crystal  case  theory  remark  enthalpy at 298 K relative to the separated reactants [kJ/mol]
reactant complex of the gas-phase ligand exchange Pt(acac)2 + AlI3 → Pt(acac)I + Al(acac)I2  singlet; acac: acetylacetonate  PW6B95-D3(BJ)//ωB97X-D3(BJ)  not checked against measurements  -114.1